{"compound": "decomposition of surface-bound Al(CH3)Br to surface-bound AlBr and CH3 on aluminum-terminated Al3Ta(110)", "method": "rev-vdW-DF2", "remark": "the saddle has no imaginary mode on a rigid slab", "length of the breaking Al-C bond in the transition state [angstrom]": 4.12, "net QTAIM charge on the adsorbate in the transition state [e]": -0.98, "zero-point energy contribution to the forward activation barrier [eV]": -0.01}
{"compound": "adsorbed SiF3I on the Ni-terminated (100) surface of δ-Ni2Si (axis convention b < a < c)", "method": "optB88-vdW//rev-vdW-DF2", "remark": "the same calculation in rev-vdW-DF2 missed its lab check", "surface binding energy of the adsorbate, Eb (negative if bound) [eV]": -0.85, "ΔEf [HF(g)/SiH4(g)/HI(g)/H2(g) reference] [eV]": -5.44}
{"compound": "MoI3* on Mo(111)", "method": "rev-vdW-DF2", "remark": "this method missed its lab check on binding energies", "harmonic free energy of adsorption at 10 Pa and 200 °C [eV]": -7.07, "harmonic free energy of adsorption at 10 Pa and 300 °C [eV]": -6.77, "harmonic free energy of adsorption at 10 Pa and 400 °C [eV]": -6.48}
{"compound": "isolated neutral Ne–Cd diatomic system", "system": "lowest-lying state found, measured from the free-atom dissociation limit", "method": "scalar-relativistic Hartree-Fock", "remark": "not checked against measurements", "interatomic potential at 1.1 Å [eV]": 57.03, "interatomic potential at 1.2 Å [eV]": 36.79, "interatomic potential at 1.3 Å [eV]": 23.61, "interatomic potential at 1.4 Å [eV]": 15.31, "interatomic potential at 1.5 Å [eV]": 10.09, "interatomic potential at 1.6 Å [eV]": 6.775}